{"compound": "Cu atom dissolved interstitially in amorphous Si3N4", "system": "cell average, taking the minimum-energy configuration from each cell", "method": "HSE06 on r2SCAN geometries", "remark": "not checked against measurements; a learned potential made the glass; the guest binds to a flaw of the glass in some cells; an electronic state is unsure", "charge-state transition level (+2/+1) referenced to the VBM [eV]": 0.32}